Computed values

Compound  Symmetry  Case  Functional  Remark  Result
the gas-phase dissociative electron attachment e⁻ + Rh(allyl) → Rh⁻ + allyl  -  -  B2GP-PLYP-D3(BJ)//ωB97X-D3(BJ)  not checked against measurements; an atom's spin-orbit lowering may be too small  0 K thermochemical threshold energy 2.32 eV
a-InGaZnO (In:Ga:Zn = 4:1:1)  -  Ga atom (neighbours O at 1.78, 1.84, 1.85 and 1.87 Å; nearest metal Zn at 2.70 Å; 2.51 Å from the defect) at interstitial H (charge 0; as H on metal; nearest metals Zn at 1.8 Å, Zn at 2.3 Å, Zn at 2.3 Å, Ga at 2.3 Å and Ga at 2.5 Å)  HSE06 on r2SCAN geometries  a learned potential made the glass; the structure isn't a minimum in HSE06; this form is never the stable one in HSE06  atomic s spin population ρ_s in the PAW sphere -0.002 electrons; p-orbital spin population in the atom's PAW sphere -0.004 electrons; d-orbital spin population in the atom's PAW sphere -0.001 electrons
S substituting for Si at the metastable form of the coincidence interface of tetragonal MoSi2(110) with O-terminated α-quartz SiO2(0001)  -  area per solute 1.59 nm², supercell with 9:7 surface cells, rotation angle 19°, in-plane strains in SiO2 of 4.4% and 4%  r2SCAN  this method missed its lab check; an idealized interface, with no sites tried inside the SiO2; the partner has distorted; the clean interface may be only metastable; the host has moments that may be an artifact; the conductor would break within itself first; the fracture surfaces are metastable; the bare oxygen-rich face may have a lower form  ΔW_sep per solute atom (Rice-Wang), solute on the MoSi2 fracture surface, negative for embrittlement -1.31 eV; ΔW_sep/A, solute on the MoSi2 fracture surface -0.13 J/m²
amorphous InGaZnO4  -  In atom (with a share of the trapped electrons; neighbours O at 2.13, 2.19, 2.20 and 2.51 Å; nearest metal Zn at 2.75 Å; 3.85 Å from the defect) at an O vacancy holding one H (charge -1; as H on metal; the missing O was bonded to 1 Ga and 2 Zn; nearest metals Ga at 1.7 Å, Zn at 1.9 Å, Zn at 2.1 Å, Ga at 3.2 Å and Ga at 3.6 Å)  LAK on r2SCAN geometries  such values missed their lab check, which had only other elements; a learned potential made the glass; it may ionize in a larger cell; metals trap two of the electrons, and in HSE06 such forms are almost never as stable as charge +1  quadrupole coupling constant C_Q of ¹¹⁵In -300 MHz; η (EFG) 0.40
SiCl4 adsorbed on Si(100)-(2×1), with one Cl on each dimer atom  -  coverage 0.85 per nm², intact  HSE06-D3//r2SCAN+rVV10  not checked against measurements  adsorption energy (negative if bound) -0.36 eV
the Ni adatom on Al-terminated D513 Ni2Al3(10-10)  -  ideal cut, lowest-energy termination  PBEsol  not checked against measurements; a lower form of the defect may exist  ΔE_f^eff vs. stoichiometric bulk at 300 °C 1.06 eV
corundum-type gallia  -  Mn-on-Ga substitution (Mn(Ga))  DD-RSH-CAM  -  shortest Mn–O separation, defect charge +1 1.88 Å; Mn dopant offset from the lattice site at q = +1 0.13 Å; shortest Mn–O separation, defect charge 0 1.89 Å; Mn dopant offset from the lattice site at q = 0 0.04 Å; shortest Mn–O separation, defect charge -1 2.04 Å; Mn dopant offset from the lattice site at q = -1 0.12 Å
beta-Si3N4  P63/m  C on Si's site, charge +1, Cs symmetry, local vibrational mode: the highest of 2, mainly a stretch of N-C  r2SCAN  -  fraction of the mode's kinetic energy localized on the defect's C atom 0.62; fractional contribution to the kinetic energy of the mode from one nitrogen atom located 1.38 Å from the defect carbon 0.23; kinetic energy distribution (KED) fraction for the more strongly contributing of 2 N atoms located 1.41 Å from the defect C 0.03; fraction of the mode's kinetic energy on an N atom 1.41 Å from the defect's C (smaller fraction of 2 such atoms) 0.03; angle of the mode eigenvector to the crystallographic c axis at the defect's carbon atom 89 deg
Ge1 Hf1 Ni1  Pnma, orthorhombic  r²SCAN geometry, b < a < c setting  LAK + Boltzmann transport with a constant mean free path  not checked against measurements  transverse orbital magnetoresistance Δρ/ρ at Bλ = 100 T nm (averaged over three axes) 3.9 %; transverse orbital magnetoresistance Δρ/ρ at Bλ = 1000 T nm (averaged over three axes) 130 %; orbital contribution to the longitudinal magnetoresistance at Bλ = 100 T nm, averaged over x, y and z 0.96 %; orbital contribution to the longitudinal magnetoresistance at Bλ = 1000 T nm, averaged over x, y and z 12 %
Ni(dmap)2 adsorbed on Ni-terminated δ-Ni2Si(100) (axes b < a < c)  -  dmap: 1-dimethylamino-2-propoxide  optB88-vdW//rev-vdW-DF2  the same calculation in rev-vdW-DF2 missed its lab check on binding energies  G_ads (harmonic), 10 Pa, 200 °C -1.34 eV; G_ads (harmonic), 10 Pa, 300 °C -1.04 eV; G_ads (harmonic), 10 Pa, 400 °C -0.74 eV
periclase (magnesium monoxide)  -  Ni-on-Mg substitution (Ni(Mg)), charge state +2, free-carrier scattering neglected, defect concentration 1 × 10²⁰ cm⁻³  HSE06 (partly with r2SCAN force constants) + T-matrix and Boltzmann transport  the same calculation in r2SCAN missed its lab check on dopants that give free carriers  κ_lat at 300 K with the defects modeled as pure mass disorder 47.5 W m-1 K-1
gaseous NbCl5(CO)⁻  -  doublet, anion of: carbonylpentachloroniobium  ωB97X-D3(BJ)  -  most positive spin population of an individual chlorine atom from Hirshfeld analysis 0.07; Hirshfeld spin population of the CO ligand 0.07
interstitial H near the interface of pseudomorphic Si0.5Ge0.5 on Si(001)  -  7.4 Å into the Si0.5Ge0.5 from interface 1, bonded to 1 Ge + 1 Si at charge +1, bonded to 1 Si at charge -1  TASK  one site in one model; a metastable level in HSE06; the same calculation in HSE06 missed its lab check  energy of the +1/0 transition level relative to the valence-band edge of Si0.5Ge0.5 0.43 eV
one Ta atom on free-standing monolayer 1T-HfS2 with one S vacancy in the upper face  -  where it lands from above  r2SCAN+rVV10  -  Q_B(Ta) 0.45 e; Hirshfeld spin population of Ta, N↑ − N↓ 0.59 μ_B; total magnetization 1 μ_B; shortest Ta–S interatomic distance 2.38 Å; shortest Ta–Hf interatomic distance 2.84 Å
N substituting for one Cu atom at a depth of 1.0 Å in Al-terminated θ-CuAl2(001)  -  off-site relaxation of N  BEEF-vdW on rescaled rev-vdW-DF2 geometries  the same calculation in rev-vdW-DF2 missed its lab check on pure metals; metastable, as a structure with a displaced host atom lies lower; reference state: metastable, as the impurity lies lower away from the site  solute segregation energy (zero at the corresponding site 3.5 Å deep, negative where this site is more stable) -1.05 eV
pristine (110) facet of Ta  -  ordered monolayer of the thiol C2H6S (R-SH → RS* + ½ H2, R = ethyl), grafting density 3.72 molecules/nm², 2 per simulation cell  rev-vdW-DF2  this kind of calculation missed its lab check  SAM thickness (uncoated surface's top atom to molecules' top atom, H atoms excluded) 4.0 Å
a-InGaZnO (In:Ga:Zn = 2:2:1)  -  Ga atom (bonded to 4 O at 1.84 to 1.86 Å), pristine, quenched model 5  r2SCAN with semicore states  such values missed their lab check; a learned potential made the glass  C_Q (e²qQ/h) of ⁷¹Ga -8.1 MHz
a-InGaZnO (In:Ga:Zn = 2:3:1)  -  H atom (of a hydroxyl; nearest O at 0.979 and 1.96 Å; its O has Ga at 1.91 Å (which has 5 O), In at 2.16 Å (6 O)) at interstitial H (charge +1; as a hydroxyl; nearest metals Ga at 2.4 Å, Ga at 2.7 Å, In at 2.7 Å, Zn at 2.8 Å and Ga at 2.9 Å)  r2SCAN  such values missed their lab check, which had only other elements; a learned potential made the glass  C_Q(²H) 0.252 MHz; η (EFG) 0.09
w-ZnO containing uncompensated V_O at 6.25% of the O sites  -  Zn48O45 supercell, cell shape and volume relaxed to zero stress  HSE06  not checked against measurements  a-axis length 3.224 Å; lattice parameter c 5.176 Å
germanium-I  -  Ga-vacancy complex (Ga(Ge)–V(Ge)), overall spin moment 1 μB when the defect charge is -2, 0 μB when it is -3  HSE06  less sure for a partly filled level; depends on the cell's size; such values missed their lab check  relaxation energy in charge state -2, from the equilibrium geometry of charge state -3 0.04 eV; Huang–Rhys factor in charge state -2, starting from the geometry of charge state -3 3.9; effective vibrational energy ħΩ of the charge -2 state along the -2/-3 configuration coordinate 11 meV; relaxation energy in charge state -3, from the equilibrium geometry of charge state -2 0.05 eV; Huang–Rhys factor in charge state -3, starting from the geometry of charge state -2 4.4; effective vibrational energy ħΩ of the charge -3 state along the -2/-3 configuration coordinate 12 meV
the second transition state in the aqueous cleavage of the In-O bond of InF2(H2O)-OIn(OH)2(H2O) (a cluster model of In2O3) by HCl  -  3 further explicit waters, etchant at 1 mol/L, its parts already together, a path on which the metal first binds the new group; at this point: In-O breaks  B3LYP-D4/C-PCM  -  length of the In–O bond to the leaving group 3.042 Å; imaginary frequency magnitude 100 cm-1
organosilica glass (SiCOH) with equimolar CH3 and Si (model composition Si22C22O33H66)  -  one Ne atom, lowest-energy interstitial site of one cell, centre 2.37 Å from the nearest pristine host atom, shortest contact with the host Ne···H 2.54 Å, static configuration  r2SCAN+rVV10  the glass is a bond-switching model  ω_harm of the guest (highest mode, fixed host) 70 cm-1; harmonic vibrational frequency of the guest's 2nd highest mode with the glass atoms frozen 50 cm-1; harmonic vibrational frequency of the guest's 3rd highest mode with the glass atoms frozen 40 cm-1
cobalt disilicide  Fm-3m, cubic  fluorite-type structure, in uniaxial strain normal to (111), lateral lattice held  r2SCAN  past the first instability in r2SCAN  in-plane normal stress σ_[1-10] at σ_max (+ for tension) 16.3 GPa; normal stress along the in-plane direction transverse to [1-10] at the highest stress (tensile positive, compressive negative) 16.3 GPa; shortest Si–Si bond length at peak stress among bonds present in the unstrained crystal 2.7 Å; longest Si–Si bond length at peak stress (bonds as defined in the unstrained crystal) 3.31 Å; shortest interatomic distance d(Co–Si) at the highest stress for pairs that were neighbours before straining 2.5 Å; length of the longest original Co–Si bond at the stress maximum 2.86 Å
α-AlF3(01-12) with one added AlF3 unit  -  reaction AlBr2* + F* → AlFBr2(g) at the added Al atom (originally bonded to 5 F), 1.92 nm² cell  rev-vdW-DF2//r2SCAN+rVV10  not checked against measurements; a state may be metastable  etch product desorption energy 2.56 eV
bare (100) facet of TiN  -  etch step *NH2 + *NH → *N + NH3(g) (NH3 forming from NH2 and a neighbouring NH; once the site has reacted with 3 HCl), simulation cell with a 1.16 nm² cross-section parallel to the surface  r2SCAN+rVV10  not checked against measurements; its electronic state is in doubt; the initial surface has a lower form; the initial surface may have a lower form  reaction energy with the products still adsorbed -1.57 eV
reaction 7 AlH3(N(CH3)3)(g) + Ta(CH3)3Cl2(g) → Al3Ta(s) + 3 AlH2(CH3)(g) + AlHCl2(g) + 7 N(CH3)3(g) + 7 H2(g)  -  -  ωB97M(2) with measured sublimation enthalpies and rev-vdW-DF2's formation energy of the solid  the same calculation in ωB97M-V missed its lab check  ΔH(298 K) of reaction 1.61 eV
amorphous indium zinc oxide (In:Zn = 2:1 in atomic ratio) with interstitial oxygen  -  at a site where it rests at charge 0 as a peroxide ion, with O bonded to In at 2.26 Å, In at 2.31 Å, In at 2.34 Å, and O bonded to In at 2.22 Å, In at 2.33 Å, Zn at 2.47 Å  HISS  a learned potential made the glass; not checked against measurements, and a related check on crystals missed; a single hole may be bound too weakly; one site in one model  effective Hubbard correlation energy U of the defect -1.14 eV
bare rutile TiO2(110)  -  ordered monolayer of the phosphonic acid C12H27O3P (R-PO(OH)2 → RPO3H* + H*, R = dodecyl, H* on a surface anion), grafting density 5.23 molecules/nm², 2 per simulation cell  rev-vdW-DF2  sensitive to the slab's thickness; not every molecule is bonded to the surface; protons moved, so the layer isn't quite the equation's product  count of tail torsion angles in the gauche state 0 per cell; average number of bonds to the surface 1 per molecule; average O–Ti bond length (molecule–surface) 2.07 Å
Sn–O bond scission in Sn(OH)3-OSn(OH)3, a molecular model of SnO2, via acidic hydrolysis with H3O⁺ in water  -  1 further explicit water, etchant at 1 mol/L, hydrolysis  B3LYP-D4/C-PCM  this method missed its lab check; the metal has fewer neighbors than in many solids, so may react far more easily than its film; the metal may hold too few waters; with so few waters the separated reactants lie too high, so the etchant seems too reactive; ωB97M-V's barriers on metals are below measured ones; forms with a further bridge, which can be much lower, were left out  free energy difference at 25 °C between the two points that fix the ωB97M-V barrier (upper minus lower) 33.8 kJ mol⁻¹
F + Zr system (two neutral atoms in free space)  -  lowest-energy electronic solution found, vs. two non-interacting atoms  scalar-relativistic PBE0  not checked against measurements  interatomic potential at 0.45 Å 995.9 eV; interatomic potential at 0.5 Å 743.5 eV; interatomic potential at 0.6 Å 423.6 eV; interatomic potential at 0.7 Å 238.9 eV; interatomic potential at 0.8 Å 135.1 eV; interatomic potential at 0.9 Å 77.74 eV
amorphous SiO2 surface with an OH density of 4.1 nm⁻²  -  reaction [C2H5O]* + MoOCl4 → Cl* + [C2H5O]MoOCl3 at a full inhibitor layer of ethanol (bound by EtOH + OH* → C2H5O* + H2O; 3.4 per nm²), less one molecule per cell,, 1.45 nm² supercell, gas pressure 10 Pa  transition-state theory on ωB97M-V//r2SCAN+rVV10  not checked against measurements; one patch of a glass that a learned potential made; the slab has a lower form; with estimated vibrations  lg(k/s⁻¹) for the reaction starting from the adsorbed state, 400 °C 2.4
a-InGaZnO (In:Ga:Zn = 3:1:2)  -  Zn atom (bonded to 6 O at 2.05 to 2.42 Å), pristine, quenched model 6  r2SCAN with semicore states  such values missed their lab check; a learned potential made the glass  nuclear quadrupole coupling constant C_Q of ⁶⁷Zn 12.7 MHz